DFT results

| crystal | symmetry | case | method | remark | result | experiment |
|---|---|---|---|---|---|---|
| triclinic C₄H₂₀Cl₆Ir₂O₆ | P1̄ | -1.5% [100] uniaxial strain | rVV10 | doubtful | directional harmonic mean hole mass ⟨1/mh*⟩⁻¹ 8.247 m_0 | - |
| Kr | Fm-3m | - | HSE06+D3 | doubtful | directional harmonic mean hole mass ⟨1/mh*⟩⁻¹ 2.670 m_0 | - |
| triclinic C₅H₈BrIN₂OTe | P1̄ | - | HSE06+D3(BJ) | doubtful | directional harmonic mean hole mass ⟨1/mh*⟩⁻¹ 3.139 m_0 | - |
| hexagonal Mo1 Se6 W2 | P6̄m2 | at 0.5 gigapascals | mTASK | - | directional harmonic mean hole mass ⟨1/mh*⟩⁻¹ 0.854 m_0 | - |
| Mo3WTe8 | Imm2 | -2.4% uniaxial strain along [100], other dimensions held | r2SCAN+rVV10 | - | directional harmonic mean hole mass ⟨1/mh*⟩⁻¹ 0.644 m_0; uniaxial stress (tension positive) -3.466 GPa | - |
| Mg6Te5Se | C2/m | - | revTPSS | doubtful | directional harmonic mean hole mass ⟨1/mh*⟩⁻¹ 0.347 m_0 | - |
| triclinic C₆H₁₂N₂Te₄ | P1̄ | - | r2SCAN+D3(BJ) | - | directional harmonic mean hole mass ⟨1/mh*⟩⁻¹ 0.872 m_0; median of the energy distribution of optical transitions 3.746 eV | - |
| CS2 | P42/mnm | +1.5% biaxial strain in the (001) plane | r2SCAN+D3(BJ) | doubtful | directional harmonic mean hole mass ⟨1/mh*⟩⁻¹ 1.426 m_0 | - |
| Cd2GeSe4 | I-4 | - | DFT-r2SCAN | - | directional harmonic mean hole mass ⟨1/mh*⟩⁻¹ 0.346 m_0; energy per atom referenced to the Aem2 structure -69.97 meV per atom | - |
| triclinic Hg1 Mg2 Se1 Te3 Zn1 | P1 | - | DFT-PBEsol | - | directional harmonic mean hole mass ⟨1/mh*⟩⁻¹ 0.230 m_0; configurational energy (Pmm2 ordering taken as zero) -11.39 meV per atom | - |
| Pb3O4 | Pbam | at 9 GPa | DFT (LDA) | - | directional harmonic mean hole mass ⟨1/mh*⟩⁻¹ 0.295 m_0 | - |
| trigonal Cd1 Pb2 Se4 Zn1 | P3m1 | - | DFT-PBEsol | - | directional harmonic mean hole mass ⟨1/mh*⟩⁻¹ 0.626 m_0 | - |
| C4H6 | C2/m | -2.25% biaxial strain in the (001) plane, other dimensions held | DFT-r2SCAN | doubtful | directional harmonic mean hole mass ⟨1/mh*⟩⁻¹ 1.196 m_0 | - |
| orthorhombic Cd2 Cs2 K1 Mg2 Rb1 Sb4 | Fmm2 | +1.2% [100] uniaxial strain | LAK | - | directional harmonic mean hole mass ⟨1/mh*⟩⁻¹ 0.412 m_0 | - |
| monoclinic Pb4 S1 Se2 Te1 | C2/m | - | DFT-PBEsol | doubtful | directional harmonic mean hole mass ⟨1/mh*⟩⁻¹ 0.110 m_0 | - |
| C22H12S2 | P21 | - | rVV10 | - | directional harmonic mean hole mass ⟨1/mh*⟩⁻¹ 1.559 m_0 | - |
| tetragonal La1 O1 Sc1 Se2 | P4/nmm | - | DFT-r2SCAN | - | directional harmonic mean hole mass ⟨1/mh*⟩⁻¹ 0.709 m_0 | - |
| rhombohedral Al1 Ga1 Mg1 O4 | R3m | - | DFT-PBEsol | doubtful | directional harmonic mean hole mass ⟨1/mh*⟩⁻¹ 1.041 m_0 | - |
| cadmoselite (CdSe) | - | shear strain of +4.5% between the [112̄0] and [0001] directions | PBEsol+D3(BJ) | - | directional harmonic mean hole mass ⟨1/mh*⟩⁻¹ 0.189 m_0; energy difference ΔE with respect to the unstrained lattice 1.704 meV per atom; τ 0.455 GPa | unstrained CdSe (P63mc): hole mass 0.6 m_e |
| monoclinic Ac1 La1 Se1 Te3 Tl2 | C2/m | - | DFT-PBEsol | - | directional harmonic mean hole mass ⟨1/mh*⟩⁻¹ 0.269 m_0 | - |
| monoclinic C₃H₃BrN₂S₃ | P2₁/m | - | rVV10 | - | directional harmonic mean hole mass ⟨1/mh*⟩⁻¹ 2.378 m_0 | - |
| KTlI2 | R-3m | at 4 GPa | vdW-DF-cx | - | directional harmonic mean hole mass ⟨1/mh*⟩⁻¹ 0.608 m_0 | - |
| zincblende BeS | F4̄3m | (111) in-plane biaxial strain of -1.5% | optPBE-vdW | - | directional harmonic mean hole mass ⟨1/mh*⟩⁻¹ 0.482 m_0; energy difference ΔE with respect to the unstrained lattice 4.889 meV per atom; avg. in-plane stress (+ = tension) -3.586 GPa | - |
| monoclinic S2 Sb1 | C2/m | (001) in-plane biaxial strain of +1.5% | rev-vdW-DF2 | - | directional harmonic mean hole mass ⟨1/mh*⟩⁻¹ 0.321 m_0; energy difference ΔE with respect to the unstrained lattice 3.199 meV per atom; avg. in-plane stress (+ = tension) 1.488 GPa | - |
| tetragonal S1 Se1 Te2 Zn4 | I4̄ | - | DFT-r2SCAN | - | directional harmonic mean hole mass ⟨1/mh*⟩⁻¹ 0.323 m_0 | - |
| CrP2 | P63/mmc | - | mBEEF | - | directional harmonic mean hole mass ⟨1/mh*⟩⁻¹ 0.692 m_0 | - |
| rhombohedral Ba1 I6 K2 Sn1 | R3 | - | DFT-PBEsol | doubtful | directional harmonic mean hole mass ⟨1/mh*⟩⁻¹ 1.661 m_0 | - |
| hexagonal Mo2 Se6 W1 | P6̄m2 | (0001) in-plane biaxial strain of +1.5% | r2SCAN+D3(BJ) | - | directional harmonic mean hole mass ⟨1/mh*⟩⁻¹ 0.935 m_0; energy difference ΔE with respect to the unstrained lattice 6.240 meV per atom; avg. in-plane stress (+ = tension) 3.202 GPa | - |
| B8 BaO | - | (101̄0) in-plane biaxial strain of -1% | HLE16 | - | directional harmonic mean hole mass ⟨1/mh*⟩⁻¹ 1.165 m_0 | - |
| monoclinic Al1 Cs1 Se2 | C2/c | - | PBEsol+D3(BJ) | - | directional harmonic mean hole mass ⟨1/mh*⟩⁻¹ 1.513 m_0 | - |
| triclinic tetrathiafulvalene (C₆H₄S₄) | - | at 0.5 gigapascals | r2SCAN+rVV10 | - | directional harmonic mean hole mass ⟨1/mh*⟩⁻¹ 2.172 m_0 | - |
| SiGeO4 | I-4 | +3.6% shear strain between [100] and [001] | HSEsol | doubtful | directional harmonic mean hole mass ⟨1/mh*⟩⁻¹ 5.602 m_0 | - |